Task: estimate the r2SCAN meta-GGA result for Ni9Sb2Sc (space group P4/mmm, no. 123).
Answer: interband ε2 (0.5 eV) 55, interband ε2 (0.75 eV) 66, interband ε2 (1 eV) 49, interband ε2 (1.25 eV) 48, interband ε2 (1.5 eV) 41 and interband ε2 (2 eV) 23

Task: estimate the r2SCAN meta-GGA result for CaPt2Ga5 (space group Immm).
Answer: interband ε2 (3 eV) 13 and interband ε2 (5 eV) 7.0